Computed values

compound, symmetry, case, functional, remark, ionization potential (IP) of the highest occupied state [eV]
Si₂N₂O, Cmc2₁, "(110) slab, sinoite structure, axes c < b < a, 18.7 Å slab, relaxed in the 1×1 cell, cut between atomic planes 1.47 Å apart, with N outermost on both sides", r2SCAN, may be a surface state, 6.94
SnO, P4/nmm, "(001) slab, litharge structure, 19.1 Å slab, relaxed in the 1×1 cell, cut between atomic planes 2.48 Å apart, with Sn outermost on both sides", r²SCAN+rVV10, may be a surface state, 4.33